DFT results

We ran MS-PBEl on Ge(Sn) (site 2 of 3) in Sn4AgPt3La2 [P-4m2] (1 out of 16) (remark: doubtful: it includes the strain energy of another functional's geometry) and found that its energy of substitution is 0.05 eV.
When the (010) HgCd2Te3 surface [Imm2] (13.8 Å thick layer) is calculated with MS-PBEl (remark: doubtful: it includes the strain energy of another functional's geometry), the E_surf is 0.17 J/m^2.
Experimentally, bulk CuI (sphalerite, F-43m) has a band gap of 2.95 eV (298 K, direct). We ran DFT (PBEsol) on the (110) surface of γ-CuI [F-43m] (6.3 Å film) and found that its calculated VBM–CBM gap is 0.84 eV.
We ran DFT (r2SCAN) on Li(i)^× in In7ScN8 [C2/m] (32-site supercell) and found that its max. displacement of host atoms is 0.289 angstrom.